Computed values

[r2SCAN+rVV10] HBr on the clean rutile TiO2(110) surface, coverage 0.87 per nm², reacted: split into Br (on Ti) and H (on O), 1 Br-H bond opened: Bader net charge of the original adsorbate = 0.08 e, adsorption-induced vacuum level shift = 0.13 eV
[DFT-r2SCAN] rhombohedral Sr2Au6Ga3 (R-3c, no. 167): hexagonal lattice constant a = 8.484 Å, c-axis length of the hexagonal unit cell = 21.912 Å
[HISS] diamond cubic Si (Fd-3m, no. 227), platinum–tin defect pair (Pt_Si–Sn_Si), net spin 1 μB at charge +1 and 0 μB at charge 0 (remark: the spin is unsure; such values missed their lab check): reorganization energy in charge state +1, from the optimized geometry of charge state 0 = 0.17 eV, SHR in charge state +1, from the geometry of charge state 0 = 10, effective phonon energy ħΩ in charge state +1, along the +1/0 configuration coordinate = 16 meV, reorganization energy in charge state 0, from the optimized geometry of charge state +1 = 0.18 eV, SHR in charge state 0, from the geometry of charge state +1 = 11, effective phonon energy ħΩ in charge state 0, along the +1/0 configuration coordinate = 17 meV
[r2SCAN ΔSCF on HSE06 geometries] amorphous HfO2 on amorphous In3GaZn2O8, Zn atom (bonded to 4 O at 1.91 to 2.05 Å; 2.4 Å into the amorphous In3GaZn2O8 from the interface) in a stack (remark: atoms' shifts narrowly missed their lab check; one small model of the interface): ΔBE(Zn 2p) vs. the amorphous In3GaZn2O8 interior mean = -0.36 eV
[r2SCAN ΔSCF on r2SCAN+rVV10 geometries] Ru(0001) with a quarter monolayer of atomic oxygen adsorbed at hcp hollows in a (2×2) arrangement, Si atom (bonded to 4 O) of intact adsorbed Si(OEt)4, coverage 0.99 per nm² (remark: not checked against measurements; the hole is probably overscreened in this small cell): core-level Si 2p3/2 binding-energy shift (relative to Si bonded to 4 O in gaseous Si(OEt)4, after adding the adsorbate-free surface's work function) = 0.60 eV, final-state (screening) part of the Si 2p3/2 shift (relative to Si bonded to 4 O in gaseous Si(OEt)4, after adding the adsorbate-free surface's work function) = -1.57 eV
[rev-vdW-DF2] clean Si0.75Ge0.25(001)-2×1, band of the Si-H stretch of SiH bonded to Ge and two Si (one mode per cell) at the reacting site after the step SiH4(g) → SiH3* + H* (at the two atoms of one dimer (bare Si and bare Si)), 2.4 nm² cell (remark: not checked against measurements; the product may have lower forms): absolute IR intensity A per cell (E-field perpendicular to the surface) = 11 km/mol
[scalar-relativistic r2SCAN] neutral Ar atom interacting with a neutral Sr atom in vacuum, lowest electronic state found, spin-unrestricted: 2M_S at R = 3.25 Å = 0.00, 2M_S at R = 3.5 Å = 0.00, 2M_S at R = 3.75 Å = 0.00, 2M_S at R = 4 Å = 0.00
[r2SCAN+rVV10] a free-standing (110) film of 10 cation layers cut from monoclinic (P21/c) Hf0.5Zr0.5O2, Hf and Zr in alternate planes, bare (remark: this method missed its lab check): (d_7,8 − d_bulk)/d_bulk for cation planes numbered from the face with higher E_vac = -4.6 %, (d_8,9 − d_bulk)/d_bulk for cation planes numbered from the face with higher E_vac = 7.0 %, (d_9,10 − d_bulk)/d_bulk for cation planes numbered from the face with higher E_vac = -15.9 %
[transition-state theory on ωB97M-V//r2SCAN+rVV10] a-Al2O3 with a surface OH coverage of 7.2 per nm², reaction Mo(CO)6 → Mo(CO)5* + CO at a full inhibitor layer of acetic acid (bound by AcOH + OH* → C2H3O2* + H2O; 5.4 per nm²), 1.11 nm² cell, gas at 10 Pa (remark: not checked against measurements; a surface atom is drawn up, over an unknown barrier; an unconfirmed saddle; one patch of a glass that a learned potential made; the reference layer relaxed to a lower form; the slab has a lower form; with estimated vibrations): log10 k_fwd (k_fwd in s⁻¹, adsorbed reactant) at 250 °C = -11.9
[ωB97M-V/SMD//B3LYP-D4] rupture of the Ti–O linkage of Ti(OH)3-OTi(OH)3 (a molecular model of TiO2) in water on attack by HO2⁻ (whose O–O linkage stays intact), 3 further explicit waters, etchant at 1 mol/L, a path on which the metal first binds the new group (remark: this method missed its lab check; the change with temperature is unreliable; the metal has fewer neighbors than in many solids, so may react far more easily than its film; the metal may hold too few waters; ωB97M-V's barriers on metals are below measured ones; forms with a further bridge, which can be much lower, were left out): activation free energy at 80 °C (largest rise from the reactants or any earlier minimum) = 46.7 kJ mol⁻¹, log10 of the Eyring rate constant per bond (s⁻¹) at 80 °C and 1 M etchant = 6.0
[B2GP-PLYP-D3(BJ)//ωB97X-D3(BJ)] gas-phase dissociative ionization e⁻ + AsPhCl2 → AsPhCl⁺ + Cl + 2 e⁻ (remark: not checked against measurements): 0 K thermochemical threshold energy = 10.62 eV
[HSE06 on r2SCAN geometries] InGaZnO4 with an amorphous structure, Ga atom (bonded to 4 O; 3.88 Å from the defect) at interstitial H (charge -1; as a hydroxyl; nearest metals In at 2.5 Å, In at 2.5 Å, In at 2.6 Å, Zn at 2.9 Å and Ga at 3.1 Å) (remark: such values missed their lab check; a learned potential made the glass; metals trap two of the electrons, and in HSE06 such forms are almost never as stable as charge +1; includes a lasting rearrangement of the glass): gallium-71 quadrupolar coupling C_Q = 12.5 MHz
[DFT-r2SCAN] m-HfO2, iridium at the hafnium position (Ir_Hf), charge -1: O Bader charge (mean of 2 atoms, 2.0 Å from defect centre) = -1.17 e, Bader charge on a single O atom at 2.1 Å from the defect centre, the lower of 2 distinct values there = -1.25 e, Bader charge of one O atom 2.1 Å from the defect center (higher value of the 2 types at that distance) = -1.19 e, O Bader charge (mean of 2 atoms, 2.2 Å from defect centre) = -1.27 e, net atomic charge from Bader analysis for one O atom 2.9 Å from the center of the defect = -1.29 e, net atomic charge from Bader analysis for one Hf atom 3.1 Å from the center of the defect = 2.64 e
[DFT-HSE06] tetragonal Zn2SnO4 (P4122, no. 91), chlorine interstitial (Cl_i) (remark: this charge state isn't settled): nearest-neighbour Cl–O distance, charge state +2 = 1.61 Å
[r2SCAN+rVV10] CHF3 adsorbate on a bare β-Ga2O3(010) slab, coverage 0.73 per nm², intact (remark: the surface is metastable, as it has a lower form): shortest F_ads–Ga_surf bond distance = 2.28 Å, largest C-F bond length change, adsorbed minus free molecule = 0.032 Å, largest C-H bond length change, adsorbed minus free molecule = -0.003 Å
[ωB97M-V//ωB97X-D3(BJ)] the gas-phase dissociation GeMe3(OPh)⁺ → GeMe2(OPh)⁺ + CH3 (remark: not checked against measurements): energy change on dissociation at 0 K = 2.29 eV
[DD-PBE0] N_O in amorphous In-Zn oxide (In:Zn = 1:3), at an O site originally bonded to Zn at 1.97 Å, Zn at 1.99 Å, Zn at 2.06 Å, In at 2.22 Å, Fermi level at the conduction band minimum, against ½N2 and ½O2 (remark: a learned potential made the glass; not checked against measurements, and a related check on crystals missed; one site in one model): formation energy of the defect in the +1 charge state = 5.71 eV, formation energy of the defect in the -1 charge state = 3.58 eV
[optB88-vdW//rev-vdW-DF2] Rh(CH3C(O)CHC(CH2)O)(CO)2 adsorbed on Si-terminated MnP-type RhSi(011) (axes b < a < c) (remark: the same calculation in rev-vdW-DF2 missed its lab check): formation energy relative to Rh(s), CH4(g), H2O(g) and H2(g) = 6.56 eV
[r2SCAN on r2SCAN+rVV10 geometries] Mo(110) with one threefold-site O atom per two top-layer Mo atoms (2×1 periodicity), O atom (bonded to C, and to 2 Mo of the surface) of intact adsorbed butanal, coverage 0.89 per nm²: atoms-in-molecules (AIM) charge on O in the ground state = -1.09 e, QTAIM charge of O in the presence of the core hole, including the hole's charge = -0.72 e, ΔN_Bader of the adsorbate (core-hole state minus ground state, overestimates charge transfer) = 0.68
[B2GP-PLYP-D3(BJ)//ωB97X-D3(BJ)] gaseous MoCpH(CO), name: carbonyl(cyclopentadienyl)hydridomolybdenum: S–T gap E_triplet − E_singlet (without ZPVE) = 0.32 eV, singlet → quintet electronic energy change ΔE = 0.47 eV
[ωB97M-V//ωB97X-D3(BJ)] gas-phase dissociation SnMe3(OAc)⁻ (rearranged) → SnMe2(OAc)⁻ (rearranged) + CH3 (remark: not checked against measurements; the ion is at best metastable): energy change on dissociation at 0 K = 0.73 eV
[transition-state theory on rev-vdW-DF2//r2SCAN+rVV10] a-SiO2 with a surface OH coverage of 4.1 per nm², tetrakis(dimethylamido)hafnium adsorbed on a full inhibitor layer of butanoic acid (bound by nPrCOOH + OH* → C4H7O2* + H2O; 3.4 per nm²), 1.45 nm² cell, gas at 10 Pa (remark: not checked against measurements; one patch of a glass that a learned potential made; the slab has a lower form; with estimated vibrations): log10 of the equilibrium fractional coverage by the intact molecule at 250 °C, ignoring reactions = -8.9
[PBEsol (partly with r2SCAN force constants) + T-matrix and Boltzmann transport] cubic diamond (C), substitutional copper (Cu_C), neutral, 3 unpaired electrons, 1e20 defects/cm³ (remark: the same calculation in r2SCAN missed its lab check; leaves out scattering by the defect's spin or reorientation; from a small supercell, whose images affect the defect strongly): mean defect scattering rate of 4 THz phonons = 2.1 ns⁻¹, mean defect scattering rate of 6 THz phonons = 77 ns⁻¹, mean defect scattering rate of 8 THz phonons = 300 ns⁻¹, mean defect scattering rate of 12 THz phonons = 53 ns⁻¹, mean defect scattering rate of 16 THz phonons = 100 ns⁻¹, mean defect scattering rate of 24 THz phonons = 100 ns⁻¹
[HSE06 on r2SCAN geometries] amorphous phase of In-Ga-Zn-O with 1:2:1 cation stoichiometry, O atom (neighbours Ga at 1.92 Å (which has 4 O), Ga at 1.94 Å (4 O), In at 2.34 Å (5 O), In at 2.39 Å (6 O); 3.1 Å from the defect) at an O vacancy (charge +1; the missing O was bonded to 1 In, 1 Ga and 1 Zn; nearest metals Ga at 2.0 Å, Zn at 2.0 Å, In at 2.9 Å, Ga at 3.1 Å and Ga at 3.2 Å) (remark: not checked against measurements; a learned potential made the glass; this form is never the stable one in HSE06): one-third of the trace of the ¹⁷O hyperfine tensor = -27.6 MHz, ¹⁷O hyperfine principal value (smallest in magnitude) = -18.5 MHz, ¹⁷O hyperfine coupling Ayy (intermediate-magnitude principal value) = -18.8 MHz, principal value of A(¹⁷O) with the largest magnitude = -45.5 MHz